Simulation summary

Mn2CuSrF8 (Cmmm)
functional: MACE-MPA-0 (machine-learned potential)
min. optical phonon freq. at Γ (imag. as negative): 53.38 cm^-1

IrCo5 (P4/mmm)
functional: MACE-MPA-0 (machine-learned potential)
min. optical phonon freq. at Γ (imag. as negative): 89.04 cm^-1

Ni3Nb (R-3m)
functional: SevenNet-l3i5 (machine-learned potential)
min. optical phonon freq. at Γ (imag. as negative): 86.20 cm^-1

Co2Ni2Cu (R3m)
functional: EAM (force field)
min. optical phonon freq. at Γ (imag. as negative): 78.64 cm^-1

CdPt5Si (P4/mmm)
functional: PBEsol
min. optical phonon freq. at Γ (imag. as negative): 59.94 cm^-1

V2Ta5 (R-3m)
functional: PET-OMat-S (machine-learned potential)
min. optical phonon freq. at Γ (imag. as negative): 80.70 cm^-1

Al2Cu3AgNi2 (R3m)
functional: SevenNet-l3i5 (machine-learned potential)
min. optical phonon freq. at Γ (imag. as negative): 72.81 cm^-1

ZnPb2Te3 (Immm)
functional: PBEsol
min. optical phonon freq. at Γ (imag. as negative): -90.67 cm^-1

MnCu2Pt2 (R-3m)
functional: PBEsol
remark: not the ground state
min. optical phonon freq. at Γ (imag. as negative): 47.24 cm^-1

Sc5Fe4Pd (P4/mmm)
functional: MACE-MPA-0 (machine-learned potential)
remark: doubtful: it relaxed to a cell whose proportions differ from the given one's by over 8%
min. optical phonon freq. at Γ (imag. as negative): 49.26 cm^-1

PdNi4In (P-6m2)
functional: SevenNet-l3i5 (machine-learned potential)
min. optical phonon freq. at Γ (imag. as negative): -93.63 cm^-1

ZrTb3As4 (Cmmm)
functional: PET-OMat-S (machine-learned potential)
min. optical phonon freq. at Γ (imag. as negative): 77.99 cm^-1

Al2NiB2 (P4/mbm)
functional: HSE06
min. optical phonon freq. at Γ (imag. as negative): 184.2 cm^-1

B6PBi3Sb2 (P3m1)
functional: GAM
min. optical phonon freq. at Γ (imag. as negative): 47.50 cm^-1

In2ZnGeO6 (P-6m2)
functional: MACE-MPA-0 (machine-learned potential)
min. optical phonon freq. at Γ (imag. as negative): 58.80 cm^-1

Cu3AlPt2TaTi (Pmm2)
functional: EAM (force field)
remark: doubtful: it relaxed to a cell whose proportions differ from the given one's by over 8%
min. optical phonon freq. at Γ (imag. as negative): 79.69 cm^-1

NbBaSr2O6 (C2/m)
functional: MACE-MPA-0 (machine-learned potential)
min. optical phonon freq. at Γ (imag. as negative): -101.2 cm^-1

CuO2 (copper dioxide) (R-3m)
functional: rev-vdW-DF2
min. optical phonon freq. at Γ (imag. as negative): 258.3 cm^-1

Mg3Hg2Se2Te3 (Imm2)
functional: r²SCAN
min. optical phonon freq. at Γ (imag. as negative): 17.46 cm^-1

Ti2CoAl3 (P63/mmc)
functional: PET-OMat-S (machine-learned potential)
min. optical phonon freq. at Γ (imag. as negative): 81.99 cm^-1

RuTi7 (I4/mmm)
functional: PET-OMat-S (machine-learned potential)
min. optical phonon freq. at Γ (imag. as negative): 43.47 cm^-1

Mg2Nb2Sc (I4/mmm)
functional: PBEsol
min. optical phonon freq. at Γ (imag. as negative): 78.85 cm^-1

Ti4Si2SnPb (P2/m)
functional: HSE06
min. optical phonon freq. at Γ (imag. as negative): 50.28 cm^-1

Ti2Sr2Sb2OF2 (I4/mmm), +2.25% (001) biaxial strain
functional: PET-OMat-S (machine-learned potential)
min. optical phonon freq. at Γ (imag. as negative): 71.67 cm^-1